Simulation summary

| Crystal | Symmetry | System | Functional | Remark | Result |
|---|---|---|---|---|---|
| rhombohedral Sc4Ir2Rh(0001) | R-3m | 21.9 Å film | OFR2 | doubtful: it includes the strain energy of another functional's geometry | E_surf 1.19 J/m² |
| ScBiO4 | Cmmm | Hf substituting for Sc, 1 in 4 | r²SCAN | doubtful | average bond length at the dopant site (6 nearest neighbors) 2.089 Å; volume change per atom 1.903 % |
| rhombohedral Ca4La | R-3m | neutral calcium-site vacancy (next to 9 Ca and 3 La), 35-atom cell | r²SCAN | - | density of states within about 0.4 eV of the Fermi energy 1.275 states/eV per atom |
| tetragonal Ti3MoGa2(110) | P4/mmm | 6.8 Å film | HSEsol | - | calculated bandgap 0.00 eV |
| cubic Mn2ZnGa | Fm-3m | - | r²SCAN | - | density of states within about 0.2 eV of the Fermi energy 0.451 states/eV per atom; average vF 5.239 10⁵ m/s; spin polarisation in the vicinity of the Fermi level -37.42 %; maximum local spin moment 3.728 μB |
| Mg2Pt5Sb | Pbam | Pb substituting for Sb, 1 in 4 | SG4 | - | density of states within about 0.4 eV of the Fermi energy 0.331 states/eV per atom |
| InYAl2N4 | P3m1 | neutral In interstitial, under +3% of biaxial strain in the (0001) plane (on the ordered crystal's own axes), 32-atom cell | DFT-LDA | doubtful | total magnetization of the cell 0.290 μB; maximum local spin moment 0.019 μB |
| Sn3Ge12Si | P3m1 | - | r²SCAN+D3(BJ)-ATM | - | calculated electronic gap between occupied and empty levels 0.000 eV |
| cubic CaAgRhH6 | F-43m | neutral silver-site vacancy, 72-atom cell, from the pure elements | AM05 | doubtful: it includes the strain energy of another functional's geometry | formation energy 1.79 eV |
| monoclinic La3Pd4Zn4 | C2/m | germanium replacing zinc, 1 in 12 | GGA-PBEsol | - | ΔE_sub -0.57 eV |
| monoclinic Ga4Al4As7Sb | Cm | - | HSE | - | calculated widest DOS gap near the Fermi level EF 1.401 eV; calculated electronic gap between occupied and empty levels 1.401 eV |
| monoclinic Ca2Cr3O8 | C2/m | - | BEEF-vdW | doubtful: it includes the strain energy of another functional's geometry | formation energy per atom -2.35 eV atom⁻¹ |
| triclinic TaW3S5Se3 | P1 | neutral sulfur-site vacancy (site 2 of 5), 24-atom cell, from the pure elements | r²SCAN+D3(BJ)-ATM | - | formation energy 3.29 eV |
| tetragonal YbPb(101) | P4/mmm | 13.8 Å film | GGA-PBEsol | - | vacuum work function 3.53 eV |
| monoclinic Y3Cu2Zn4(001) | C2/m | 7.6 Å film | HSE12s | - | calculated bandgap 0.00 eV |
| hexagonal MnCu4In | P6_3mc | neutral manganese on the indium site, 36-atom cell, from the pure elements | HSE | doubtful: it includes the strain energy of another functional's geometry | formation energy 0.54 eV |